{"compound": "F-terminated Si(100)-(2×1) (one F per dimer atom)", "system": "one impact of a neutral 75 eV Ar atom, incident along the surface normal, on a trajectory passing 1.31 Å from the Si atom 2.5 Å below the top and 0.63 Å from the Si atom 3.9 Å below the top, substrate at 0 K, depth measured down from the topmost host atom, negative above it", "method": "r2SCAN molecular dynamics", "remark": "one trajectory, not a mean", "nearest-neighbor distance dNN of the projectile at 550.6 fs [Å]": 2.83}
{"compound": "α-quartz SiO2(0001), 9.7 geminal silanols/nm², after OH → F exchange of 9.7 per nm²", "system": "one impact of a neutral 50 eV Ar atom, incident along the surface normal, aim point 0.1 Å from the topmost Si, trajectory 0.91 Å from F (1.3 Å above the top) and 0.10 Å from a top Si, T = 0 K, depth measured down from the topmost host atom (negative above)", "method": "r2SCAN molecular dynamics", "remark": "one trajectory, not a mean", "nearest-neighbor distance dNN of the projectile at 0.8 fs [Å]": 3.25, "nearest-neighbor distance dNN of the projectile at 5 fs [Å]": 2.63, "nearest-neighbor distance dNN of the projectile at 9.2 fs [Å]": 2.05, "nearest-neighbor distance dNN of the projectile at 13.4 fs [Å]": 1.59, "nearest-neighbor distance dNN of the projectile at 19 fs [Å]": 1.65, "nearest-neighbor distance dNN of the projectile at 24.9 fs [Å]": 1.55}
{"compound": "initially bare monoclinic HfO2(-111), after adding 10.7 HF per nm²", "system": "one impact of a neutral 50 eV Ar atom, normal incidence, impact parameters 1.26 Å to H (0.3 Å deep) and 1.79 Å to F (0.2 Å deep), slab at 0 K, depth measured from the topmost host atom, positive inward", "method": "r2SCAN molecular dynamics", "remark": "one trajectory, not a mean", "nearest-neighbor distance dNN of the projectile at 26.6 fs [Å]": 1.55, "nearest-neighbor distance dNN of the projectile at 27.8 fs [Å]": 1.56, "nearest-neighbor distance dNN of the projectile at 47.2 fs [Å]": 2.02, "nearest-neighbor distance dNN of the projectile at 75 fs [Å]": 2.60, "nearest-neighbor distance dNN of the projectile at 107.6 fs [Å]": 3.23, "nearest-neighbor distance dNN of the projectile at 129.6 fs [Å]": 3.50}
{"compound": "pristine TiN(100)", "system": "one impact of a neutral 25 eV Xe atom, normally incident, impact parameters 1.08 Å (N, at the top) and 1.12 Å (Ti, 0.2 Å below the top), 0 K, depth zero at the highest host atom, positive inward, negative outward", "method": "r2SCAN molecular dynamics", "remark": "one trajectory, not a mean", "nearest-neighbor distance dNN of the projectile at 1.3 fs [Å]": 4.45, "nearest-neighbor distance dNN of the projectile at 11.6 fs [Å]": 3.85, "nearest-neighbor distance dNN of the projectile at 22.3 fs [Å]": 3.24, "nearest-neighbor distance dNN of the projectile at 33.1 fs [Å]": 2.68, "nearest-neighbor distance dNN of the projectile at 44.4 fs [Å]": 2.25, "nearest-neighbor distance dNN of the projectile at 55 fs [Å]": 2.04}